crystal; space group; case; functional; remark; result
CdZnGeO4; Imma; +1.5% biaxial strain in the (010) plane; WC; -; calculated minimum direct band gap 0.928 eV
wurtzite SiGe; -; -; DFT-r2SCAN; -; calculated minimum direct band gap 0.779 eV
InGaN2 (indium gallium nitride); P3m1; +2.4% biaxial strain in the (0001) plane, other dimensions held; GFN1-xTB (tight binding); -; "E_strain 9.899 meV per atom; mean in-plane normal stress in the tension-positive convention 4.221 GPa"
Zr3BiN; Cmcm; -; PET-OMat-S (machine-learned potential); -; bulk modulus K 109 GPa
HfSSe; P21/m; +1.6% uniaxial strain along [001]; r2SCAN+rVV10; -; calculated minimum direct band gap 1.235 eV
CuPt-ordered GaAlAs2; R3m; -1.5% uniaxial strain along [0001]; GFN1-xTB (tight binding); -; "E_strain 1.513 meV per atom; σ_uniaxial (tensile > 0) -1.423 GPa"
cubic cesium tin bromide; Pm-3m; -; DFT-PBEsol; -; hole effective mass m_h* harmonically averaged over directions 0.040 m_e
lead-tin yellow type I (Pb2SnO4); P42/mbc; -; AM05; -; calculated minimum direct band gap 2.013 eV
Mg5ZnO6 (magnesium zinc oxide); P2/m; -; DFT-HSE06; -; calculated minimum direct band gap 5.365 eV
GeSn5N8; F-43m; -3% uniaxial strain along [001]; DFT-PBEsol; -; "E_strain 7.307 meV per atom; σ_uniaxial (tensile > 0) -5.920 GPa"
ScAl3O6 (scandium aluminum oxide); R3; -; SevenNet-l3i5+D3(BJ) (machine-learned potential); -; lowest zone-center optical phonon frequency (negative if imaginary) 246.1 cm-1
GaAl3N4 (gallium aluminum nitride); P-43m; +5.4% shear strain between [001] and [110]; DFT-r2SCAN; without LO-TO splitting; ω_max(Γ) 739 cm-1
hexagonal silver oxide; -; +3% biaxial strain in the (0001) plane; DFT-PBEsol; -; lowest zone-center optical phonon frequency (negative if imaginary) 134.2 cm-1
SrVBO4; Ccc2; -; PBE+U; -; "lattice constant a 8.841 Å; lattice parameter b 16.24 Å; cell length c 6.175 Å"
Ta3W2Ru5 intermetallic; P2/m; +1% biaxial strain in the (001) plane; DFT-PBE; -; average volume per atom 15.8 Å³/atom
SrCaTiSnO6; Pmmm; -; PW91; doubtful; conduction-band effective mass 1.88 m_e